Computed values

At the HSE level, hydrogen interstitial near the heterointerface of an amorphous HfO2 film on amorphous InGa3Zn2O8 (1.4 Å into the amorphous InGa3Zn2O8 from interface 1, bonded to 1 O at charge +1, bonded to 1 In + 1 Zn at charge -1) (remark: one site in one model; one charge is only metastable; this method missed its lab check) shows a thermodynamic transition level ε(+1/0) relative to the valence band maximum of amorphous InGa3Zn2O8 of 5.96 eV, a trap level (+1/0) below EC of a-InGa3Zn2O8 of -3.10 eV, a thermodynamic transition level ε(+1/0) relative to the valence band maximum of amorphous HfO2 of 5.44 eV and a trap level (+1/0) below EC of a-HfO2 of 0.11 eV.
According to r²SCAN, a-Al2O3/a-InGa3Zn2O8 interface with a nearby oxygen vacancy (1.1 Å into the amorphous InGa3Zn2O8 from interface 1, at a site bonded to 2 Ga + 1 In) (remark: one site in one model; one charge is only metastable; the glass itself may hold the carrier; a lower structure may be missing; the same calculation in HSE06 missed its lab check) has a thermodynamic transition level ε(+2/0) relative to the valence band maximum of amorphous InGa3Zn2O8 of 2.52 eV.